HSE06 ΔSCF on r2SCAN+rVV10 geometries run on hydroxylated m-ZrO₂(-111) at a bridging OH coverage of 4.5 nm⁻², surface Zr atom (bonded to 6 O, and to N of the adsorbate; 1.5 Å below the adsorbate-free surface's top heavy atom; one of 2 alike) beside the adsorbed product of the step O-H* + Ti(NMe2)4 → O-Ti(NMe2)3* + HNMe2, areal coverage of 0.75 per square nanometer (remark: its lab check passed, but had no case like this; the product may have lower forms; less sure for a transition metal in a compound) finished: core-level Zr 3d5/2 binding-energy shift (relative to the substrate's own line) = -0.10 eV
HSE06 ΔSCF on r2SCAN+rVV10 geometries run on (2×1)-reconstructed Si(100) surface with each dimer atom capped by one F, Zr atom (bonded to 4 N, and to F of the surface) of intact adsorbed Zr(NMe2)4, areal coverage of 0.85 per square nanometer (remark: not checked against measurements; at best metastable, as a reacted form is lower; less sure for a transition metal in a compound) finished: core-level Zr 3d5/2 binding-energy shift (relative to Zr bonded to 4 N in gaseous Zr(NMe2)4) = 1.22 eV